DFT results

| formula | space group | system | functional | lowest-energy site to core center distance (q = 0) [Å] | percentage excess in Voronoi volume, in the pristine core, at its preferred site in charge state 0 [%] |
|---|---|---|---|---|---|
| Si (silicon) | Fd-3m | V_Si at a 90° Shockley partial, Burgers vector 1/6⟨112⟩, line along ⟨110⟩, glide plane (111), core structure: glide set, with the single-period reconstruction, one defect per 15.4 Å of line | DFT (r2SCAN) | 1.4 | -1.2 |